Calculated properties

AlH2(N(CH3)2) adsorbed on Al/Cu-terminated η2-CuAl(001) (axes b < c < a) by RPBE//rev-vdW-DF2 (remark: the same calculation in rev-vdW-DF2 missed its lab check on binding energies) => harmonic ΔG_ads at 200 °C, 10 Pa -0.18 eV, harmonic ΔG_ads at 300 °C, 10 Pa 0.10 eV, harmonic ΔG_ads at 400 °C, 10 Pa 0.38 eV
ferroelectric lithium tantalate, point defect Fe_{i} by DD-RSH-CAM (remark: the guest may have taken a host atom's site) => Fe–O nearest-neighbour bond length for charge +5 1.88 Å, Fe–O nearest-neighbour bond length for charge +3 1.96 Å, Fe–O nearest-neighbour bond length for charge +2 2.07 Å, Fe–O nearest-neighbour bond length for charge +1 2.01 Å
niobium nitride (NbN) in P-6m2, point defect Sb_{N} by PBEsol on r2SCAN geometries (remark: not checked against measurements) => E_sol(Sb) vs. bulk Sb and N2 10.09 eV
zinc selenide (ZnSe), point defect F_{Se}, charge state +1, off-center F, free-carrier scattering neglected, defect concentration 1×10²⁰ cm⁻³ by PBEsol (partly with r2SCAN force constants) + T-matrix and Boltzmann transport (remark: the same calculation in r2SCAN missed its lab check on dopants that give free carriers; the defect's scattering is probably a little low; rough, as a distortion around the defect is nearly unstable) => suppression of the phonon thermal conductivity at room temperature 54 %, extra thermal resistivity at room temperature 65 m K/kW
rock salt Al0.75Sc0.25N with Mg on 4.17% of the cation sites and Si on 4.17% of the cation sites, stress-free, one quasi-random Al32Sc12Si2Mg2N48 cell by r2SCAN+rVV10 => CN_eff(Al) 5.9, average bond length of Al 2.054 Å, CN_eff(Sc) 5.9, average bond length of Sc 2.154 Å, CN_eff(Mg) 5.9, average bond length of Mg 2.152 Å
O vacancy near the interfaces of ZrO2 over SiO2 on Si(001), 0.8 Å into amorphous SiO2 from interface 3 (second SiO2/ZrO2 interface), site bonded to 1 Si and 2 Zr by r²SCAN (remark: one site in one model; shallow levels aren't counted; a nearby site is lower; a lower state of another sort isn't counted) => q(E_F = E_VBM), Si 2 e, stable charge state with the Fermi level at the conduction band minimum of Si 0.00 e
amorphous Ga-Zn-O with Ga:Zn = 5:1, Ga atom (bonded to 5 O; 2.84 Å from the defect) at interstitial H (charge +1; as a hydroxyl; nearest metals Ga at 2.4 Å, Ga at 2.4 Å, Ga at 2.8 Å, Ga at 3.0 Å and Ga at 3.1 Å) by LAK on r2SCAN geometries (remark: such values missed their lab check; a learned potential made the glass) => ⁷¹Ga quadrupolar coupling constant C_Q 21.5 MHz
reaction Al(CH3CH(CH2)CH3)3* → Al(CH3CH(CH2)CH3)2* + CH3CH(CH2)CH3* on Al-terminated RuAl(100) precovered with 1.2 dmbd per nm², 1.61 nm² cell, dmbd: 2,3-dimethylbutadiene by rev-vdW-DF2 (remark: this method missed its lab check on clean surfaces' barriers; the clean surface was searched harder than the layer; it binds differently on the clean surface) => ΔΔE_TS (covered − clean, each vs. gas phase) 1.00 eV
fluorinated monoclinic ZrO2(-111) at a coverage of 18.0 F nm⁻², recoil ejection of O from the surface, kicked atom O (3 O-Zr bonds to the surface, height 1.89 Å below the highest atom), launched at 25° to the outward surface normal, azimuth random among open directions, cell area 1.33 nm², 0 K by RPBE on r2SCAN geometries (remark: not checked against measurements) => E_removal (neutral O to infinite separation, unrelaxed) 8.74 eV
single Co adatom on the uncovered wurtzite ZnO(10-10) surface by transition-state theory on HSE06//r2SCAN+rVV10 with r2SCAN+rVV10's prefactor (remark: the same calculation in r2SCAN+rVV10 missed its lab check on barriers; functionals disagree on its spin) => Γ_hop per path in the easiest direction at 25 °C 15000 s⁻¹, Γ_hop per path in the easiest direction at 100 °C 700000 s⁻¹, Γ_hop per path in the easiest direction at 250 °C 5.8e+07 s⁻¹, Γ_hop per path in the easiest direction at 400 °C 6.7e+08 s⁻¹
hydroxylated monoclinic HfO2 (-111) facet with 2.3 terminal OH and 2.3 μ-OH groups per nm², N atom (in C12H30N4W; bonded to C and W) of reacted W(NtBu)2(NMe2)2 (turned into C12H31N4OW (with OH from the slab, on Hf and O)), surface coverage 0.57 nm⁻² by PBEsol ΔSCF on r2SCAN+rVV10 geometries (remark: not checked against measurements; other products may be lower) => core-level N 1s binding-energy shift (relative to N bonded to C and W in gaseous W(NtBu)2(NMe2)2) 0.36 eV
tantalum nitride (TaN) in P-62m, point defect C_{i}, another low site, C takes a site of N and pushes that atom out, C next to 5 Ta, host N displaced off the lattice sites, 0.02 Å from the nearest ideal N site, displaced host atom 3.9 Å away by PBEsol on rescaled r2SCAN geometries (remark: not checked against measurements; the lowest interstitial has a host atom off its site, which may take a high barrier to reach) => site energy relative to the r2SCAN minimum, C surrounded by 5 Ta with displaced host N, ZPE-uncorrected 0.05 eV
amorphous Ta75Si25 with one added Ga atom, seeded in the largest open-volume sites and relaxed, site-averaged by r²SCAN (remark: a learned potential made the glass) => Bader partial charge of gallium at the transition state of the lowest-activation-energy hop -0.66 e, V_B(Ga) at the TS of the lowest-E_a hop 15.9 Å^3, magnetic moment of Ga at the saddle point of the jump with the lowest migration barrier 0 μB, minimum Ga–neighbour separation at the saddle point of the most facile hop 2.42 Å
orthorhombic Hf0.5Zr0.5O2 thin film between (111)-oriented TiN electrodes, with 5.6 additional oxygen atoms per square nanometer, O vacancy (1.5 Å outside the electrode's outer plane that the polarization points towards; nearest its centre are N at 0.0 Å, Hf at 2.1 Å and Ti at 2.1 Å) in a stack by PBEsol on r2SCAN geometries (remark: atoms' shifts narrowly missed their lab check; one small model of the interface; the oxide has a head-to-head domain wall; includes a wider rearrangement of the stack; atoms move off their sites) => initial-state ΔBE(O 1s) due to the defect (single atom, lower ΔBE of 2 site types 2.8 Å from defect center) -0.15 eV, defect-induced ΔE_B(O 1s) (initial state, one atom 2.8 Å from the defect center, higher of 2 distinct values there) -0.02 eV, mean initial-state O 1s core-level shift (CLS) in binding energy due to the defect for 2 atoms at 3.0 Å from its centre -0.01 eV, mean initial-state N 1s core-level shift (CLS) in binding energy due to the defect for 2 atoms at 3.1 Å from its centre -0.05 eV, average initial-state O 1s BE shift due to the defect for the 2 atoms in the lower-valued of 2 groups 3.2 Å from its center -0.12 eV, defect-induced ΔE_B(O 1s) (initial state, one atom 3.2 Å from the defect center, higher of 2 distinct values there) 0.02 eV
α-cristobalite SiO2(101) with 4.9 Q3 silanols (single Si-OH) per nm², reaction O-Mn(C5H5)* + N2H4 → O-Mn(NHNH2)* + CpH (co-reactant's ligand exchange; following O-H* + MnCp2 → O-Mn(C5H5)* + CpH; the grafted Mn is bonded to one O and one OH of the surface), 1.63 nm² surface cell by r2SCAN+rVV10 (remark: the reference surface isn't in its lowest form) => transition-state Bader charge of the reacting Mn atom 1.45 e, transition-state Bader charge of the reacting N atom -0.84 e, transition-state Bader charge of the reacting H atom 0.30 e
substitutional carbon defect (C_Si) near the SiO2-on-SiC interface (4H polytype, (1-100) plane), 3-C, 1-O bonded site in 4H-SiC, 1.3 Å from interface 2 by HSE (remark: one site in one model; one charge is only metastable; this method missed its lab check; includes rebonding) => vertical charge transition level (charge -2 to -1) above the valence-band maximum of 4H-SiC 2.52 eV, energy gained by relaxing the defect in charge state -1 from the geometry of charge state -2 0.93 eV, mass-weighted displacement ΔQ between charge states -1 and -2 6.7 amu^½ Å